First-principles data

MgAg3 in I4/mmm by PW91 → density of states within about 0.2 eV of the Fermi level 0.284 states/eV per atom, mean Fermi velocity 12.92 10⁵ m/s